HSE06 predicts that cubic KNaTlSb [F-43m] has a calculated direct band gap of 1.34 eV, a calculated electronic band gap Eg with SOC included of 0.08 eV and a calculated lowest direct bandgap including spin-orbit interaction of 1.11 eV.
r²SCAN gives Mg3MnRh3 [R-3m] a mean atomic volume of 16.4 Å3/atom.